Calculated properties

Q: What does SevenNet-0 (machine-learned potential) give for CrOs3Al2 (Cmmm)?
A: The Hill-averaged shear modulus G_H is 44.52 GPa, the VRH Young's modulus is 125.1 GPa, the Poisson's ratio (Voigt–Reuss–Hill average) is 0.405, the isotropic aggregate V_P is 4.482 km s⁻¹, the S-wave velocity of the polycrystalline material is 1.792 km s⁻¹ and the Debye temperature from elastic constants is 253.8 K.